According to PBEsol, WN(10-10) surface (P63/mmc, #194) (thickness t = 4.9 Å) has a work function of 4.94 eV. When WN (phase not stated) is measured, the work function is 5 eV (capacitor top electrode material).
At the MACE-MPA-0 (machine-learned potential) level, YAgTi2O6 (Pmn21, #31) shows a volume of 11.6 Å³/atom.
At the PBE level, Pd3Ag (I4/mmm, #139) shows a density of states within about 0.2 eV of the Fermi level of 1.240 states/eV per atom and a mean Fermi velocity of 2.579 10⁵ m/s.
According to SevenNet-0 (machine-learned potential), a neutral Si vacancy in SiO2 (P6322) (36-atom cell, O-rich) has a formation energy of 7.75 eV.